DFT results

Sn3SiO8 [Cmmm]; rigid-ion Morse (force field); energy relative to the Immm order: -15.40 meV/atom
Na3F2Cl [Immm], Imm2 order; PET-MAD-S 1.6 (machine-learned potential); energy relative to the Immm order: 0.000 meV/atom